transition-state theory on r2SCAN+rVV10 (no better than guessing on published processes) run on adsorbate-free Ru(0001) against model SiOCH (methylated a-SiO2, 2.8 Si-bound CH3 and 1.4 OH per square nanometre), initial uptake of tricarbonyl(2,3-dimethylbutadiene)ruthenium after the inhibitor butanal (100 Pa; a full layer wherever it stays), P_prec = 10 Pa (remark: this method missed its lab check on sticking probabilities; first steps on ideal surfaces, not a film's selectivity; one patch of a glass that a learned potential made; the slab may have a lower form; this approach missed its lab check on selectivity; uptake on Ru(0001) may be too high; uptake on SiOCH may be too low) finished: orders of magnitude by which uptake on Ru(0001) is faster than on SiOCH at 150 °C = -2.1